a-InGaZnO4, Ga atom (bonded to 5 O; 3.35 Å from the defect) at interstitial H (charge +1; as a hydroxyl; nearest metals In at 2.5 Å, In at 2.7 Å, Ga at 2.7 Å, Ga at 2.9 Å and In at 3.1 Å); LAK on r2SCAN geometries (remark: such values missed their lab check; a learned potential made the glass); quadrupole coupling C_Q of ⁷¹Ga 20.5 MHz